First-principles data

Calculations on the V_N⁰ defect (next to 2 Mo and 4 Ti) in Zr₂Ti₄MoN₇ in P-1 (42-atom cell) with r2SCAN yield a mean outward relaxation of the nearest neighbours around the defect of -0.074 angstrom and a maximum host-atom displacement of 0.189 angstrom.
Calculations on the Ag_Zn defect in Ca₃Pt₇Zn₂ in C2/m (1 in 6) with r2SCAN+D3(BJ)-ATM yield an average DOS within approximately ±0.4 eV of the Fermi level of 0.479 states/eV per atom.
Calculations on MnFe₂Co in Pmm2 with PBEsol yield a lowest q = 0 optical phonon frequency ν_opt (minus sign if imaginary) of 109.6 cm⁻¹.
With r2SCAN, we obtain for a (001)-oriented Pd₃AgZn surface in C2/m (7.0 Å film) a surface energy σ of 1.45 J m⁻².